First-principles data

[ωB97M-V/SMD//B3LYP-D4] Ga–Sb bond cleavage in Ga(OH)₂(H₂O)-SbH₂ (a cluster model of GaSb) by HF in aqueous solution, with 3 extra explicit water molecules and 1 M etchant, route where the new group first attaches to the metal (remark: this method missed its lab check; the metal has fewer neighbors than in many solids, so may react far more easily than its film; the metal may hold too few waters; ωB97M-V's barriers on metals are below measured ones): continuum solvation component of the Gibbs free energy barrier at 25 °C = -38.3 kJ/mol, zero-point correction to the Gibbs free energy barrier at 25 °C = -2.1 kJ/mol, thermal enthalpy contribution to ΔG‡ at 25 °C = -4.2 kJ/mol, −TΔS‡ at 25 °C = 10.5 kJ/mol